First-principles data

- Mg<sub>3</sub>Cd<sub>2</sub>Zn<sub>3</sub>S<sub>8</sub> (space group Cm), at 12 GPa: DFT (PBEsol) lattice constant a 25.77 Å, lattice constant b 3.743 Å, lattice constant c 6.517 Å, density 4.096 g/cm³, mean distance to the nearest neighbour 2.279 Å, mean distance from the S site to its 4 nearest neighbours 2.315 Å
- Ru3CuAl6 (space group P3m1): r2SCAN meta-GGA density of states within about 0.2 eV of the Fermi level 0.450 states/eV per atom